Calculated properties

1. polar orthorhombic (Pca21) HfO2 with Ca on 3.12% of the cation sites and compensating vacancies on 1.56% of the O sites, (001) film at +3% biaxial strain, one quasi-random Hf31CaO63 cell, uniform polarization reversal with the polar and spacer layers swapping roles: r2SCAN+rVV10 mean travel of the anions relative to the cations 0.458 Å, effective charge of an anion over its travel -1.82 e